First-principles data

PBEsol ΔSCF on r²SCAN geometries gives the germanium–magnesium complex (Ge_{Si}–Mg_{Si}) in alpha-quartz SiO2 (P3221) (charge -2, atom: O with 1 Ge at 1.68 Å and 1 Mg at 1.92 Å, 1.7 Å from the defect) (remark: such values missed their lab check) a ΔBE(O 1s) vs. defect-free bulk of -3.99 eV. HSE06 ΔSCF on r²SCAN geometries predicts that an O atom (neighbours In at 2.04 Å (which has 5 O), In at 2.06 Å (4 O), In at 2.14 Å (4 O); 2.99 Å from the defect) at interstitial H (charge -1; as H on metal; nearest metals In at 1.7 Å, In at 3.0 Å, Ga at 3.2 Å, In at 3.3 Å and Zn at 3.6 Å) in reduced-density amorphous InGaZnO4 (ρ = 4.75 g cm⁻³) (remark: not checked against measurements; a learned potential made the glass; usually not the lowest form at this charge; without the cell's charged background, about 0.2 eV higher per unit of positive charge) has a XPS chemical shift ΔEb of the O 1s level relative to its mean in the defect-free film of -0.64 eV. PBEsol ΔSCF on r²SCAN geometries gives an O atom (bonded to 3 Hf at 2.00 to 2.13 Å; 2.8 Å from the defect's centre; 4.2 Å into the monoclinic HfO2(010) from the electrode's outer plane) at F on O's site (2.0 Å into the monoclinic HfO2(010) from the electrode's outer plane) in a stack of O-enriched TiN(001)/monoclinic HfO2(010)/TiN(001) heterostructure (O excess of 3.7 nm⁻²) (remark: atoms' shifts narrowly missed their lab check; one small model of the interface; the shift's zero is unsure by a few tenths of an eV) an O 1s binding energy minus its mean over atoms 3 to 5.5 Å from the metal in monoclinic HfO2(010) without the defect of -0.07 eV, an initial-state part of the O 1s XPS chemical shift, measured from the mean line position 3–5.5 Å away from the metal in (010)-oriented monoclinic HfO2 with the defect absent of -0.12 eV and an O 1s core-level shift due to final-state effects, taking as reference the mean line 3 to 5.5 Å from the metal in the defect-free monoclinic HfO2(010) film of 0.05 eV. HSE06 ΔSCF on r²SCAN geometries gives an oxygen–titanium divacancy (Va_{O}–Va_{Ti}) in anatase (TiO2) (charge -2, atom: O with 2 Ti at 1.82 Å, 2.0 Å from the defect) (remark: such values missed their lab check; HSE06 may give another structure) a ΔBE(O 1s) vs. defect-free bulk of -0.65 eV. r²SCAN ΔSCF on HSE06+D3(BJ) geometries predicts that an O atom (bonded to 4 Al at 1.83 to 2.06 Å; 3.1 Å into the amorphous Al2O3 from the interface) in a stack of single-layer WSe2 with an amorphous Al2O3 overlayer (remark: atoms' shifts narrowly missed their lab check; one small model of the interface) has a ΔBE(O 1s) vs. the amorphous Al2O3 interior mean of 0.21 eV. HSE06 ΔSCF gives an O atom (bonded to 3 Al at 1.80 to 1.94 Å; 2.4 Å from the defect's centre; 2.7 Å into the amorphous Al2O3 from the interface) at an O vacancy (charge 0; 3.1 Å into the amorphous Al2O3 from the interface) in a stack of amorphous ZrO2 on amorphous Al2O3 (remark: atoms' shifts narrowly missed their lab check; one small model of the interface; includes a wider rearrangement of the stack; includes this model's interface dipole) an O 1s core-electron binding energy shift (ΔCEBE), zeroed at the interior average of the amorphous ZrO2 film without the defect of 0.48 eV. PBEsol ΔSCF on r²SCAN geometries gives a vacancy of O in alpha-quartz GeO2 (P3121) (charge +2, atom: O with 3 Ge at 1.87 to 1.93 Å, 1.9 Å from the defect) (remark: such values missed their lab check) a ΔBE(O 1s) vs. defect-free bulk of 2.37 eV. r²SCAN ΔSCF gives an O atom (neighbours Ga at 1.89 Å (which has 4 O), In at 2.08 Å (4 O), In at 2.18 Å (5 O); 2.12 Å from the defect) at an O vacancy (charge +2; the missing O was bonded to 2 In and 1 Ga; nearest metals In at 2.2 Å, In at 2.4 Å, Ga at 2.8 Å, Ga at 3.1 Å and Ga at 3.4 Å) in amorphous In-Ga-O with In:Ga = 1:1 (remark: not checked against measurements; a learned potential made the glass; includes a lasting rearrangement of the glass; without the cell's charged background, about 0.2 eV higher per unit of positive charge) a XPS chemical shift ΔEb of the O 1s level relative to its mean in the defect-free film of 0.49 eV. PBEsol ΔSCF on r²SCAN geometries gives the nitrogen–vacancy complex (N_{O}–Va_{O}) in monoclinic Ga2O3 (charge +1, on the Ga site with 4 O at 1.84 to 1.87 Å, the O site with 4 Ga at 1.87 to 2.08 Å and the O site with 4 Ga at 1.87 to 2.08 Å, atom: O with 4 Ga at 1.89 to 2.06 Å, 2.1 Å from the defect) (remark: such values missed their lab check) an O 1s binding energy shift with respect to the corresponding site in the pristine bulk of 0.86 eV and an O 1s binding energy minus its site-averaged value in the defect-free lattice of 0.64 eV. HSE06 ΔSCF gives an O atom (bonded to 1 H at 0.97 Å and 1 Si at 1.65 Å with an angle of 112°; bonded to the added H; 3.1 Å into the amorphous SiO2 from the interface at the Si face (0001) of 4H-SiC) at interstitial H (charge +1; 3.8 Å into the amorphous SiO2 from the interface at the Si face (0001) of 4H-SiC) in a stack of SiO2/4H-SiC (polar faces) (remark: atoms' shifts narrowly missed their lab check; one small model of the interface; a bond of the stack has broken) a change in the same atom's O 1s binding energy on introducing the defect of 1.98 eV. HSE06 ΔSCF gives an O atom (bonded to 2 Si at 1.70 to 1.71 Å and 1 Hf at 2.33 Å; 1.4 Å into the amorphous SiO2 from the interface) in a stack of amorphous SiO2 with an amorphous HfO2 overlayer (remark: atoms' shifts narrowly missed their lab check; one small model of the interface; includes this model's interface dipole) a ΔBE(O 1s) vs. the amorphous HfO2 interior mean of 2.16 eV. HSE06 ΔSCF on r²SCAN geometries gives the carbon–oxygen complex (C_{N}–O_{i}) in beta-Si3N4 (charge +1, on the N site with 3 Si at 1.73 Å, atom: O with 1 C at 1.24 Å and 1 Si at 1.62 Å, part of the defect) (remark: such values missed their lab check) an O 1s core-level binding energy shift relative to substitutional O on the N site in charge state +1 of -0.26 eV. PBEsol ΔSCF on r²SCAN+rVV10 geometries predicts that an O atom (in C9H24HfN3O3; bonded to O and C, and to Hf of the surface) of the adsorbed product of the step O-Hf(NEtMe)3* + O3 → O-Hf(NEtMe)2(NMeCHMe-OOOH)* (earlier: Hf(NEtMe)4 binds at O-H and loses NEtMe as HNEtMe) on hydroxylated m-HfO2(-111) slab with 2.3 singly coordinated and 2.3 bridge-bonded OH groups per nm² of surface (surface coverage 0.76 nm⁻²) (remark: not checked against measurements; the product may have lower forms; less sure, as electrons probably drifted into a level that the hole pulls down) has an O 1s binding energy minus that of O bonded to O in gaseous O3 of -3.49 eV. HSE06 ΔSCF on r²SCAN geometries gives the chlorine–vacancy complex (Cl_{O}–Va_{O}) in α-Al2O3 (R-3c) (charge +1, atom: O with 3 Al at 1.80 to 1.90 Å, 2.7 Å from the defect) (remark: such values missed their lab check) a ΔBE(O 1s) vs. defect-free bulk of -0.35 eV. HSE06 ΔSCF on r²SCAN geometries predicts that an O atom (neighbours Zn at 1.98 Å (which has 4 O), In at 2.08 Å (5 O), In at 2.12 Å (5 O)) in amorphous phase of In-Ga-Zn-O with 5:1:3 cation stoichiometry (undefected host, quenched structure no. 4) (remark: not checked against measurements; a learned potential made the glass) has a XPS chemical shift ΔEb of the O 1s level relative to its mean in the defect-free film of -0.69 eV. r²SCAN ΔSCF gives an O atom (of a hydroxyl; neighbours Zn at 2.02 Å (which has 4 O), In at 2.23 Å (6 O), In at 2.50 Å (6 O); H at 0.993 Å; 0.99 Å from the defect) at interstitial H (charge +1; as a hydroxyl; nearest metals Zn at 2.1 Å, Zn at 2.4 Å, In at 2.6 Å, In at 2.7 Å and Zn at 2.7 Å) in amorphous In-Zn-O with In:Zn = 1:3 (remark: a learned potential made the glass; includes a lasting rearrangement of the glass; without the cell's charged background, about 0.2 eV higher per unit of positive charge) a XPS chemical shift ΔEb of the O 1s level relative to its mean in the defect-free film of 1.00 eV.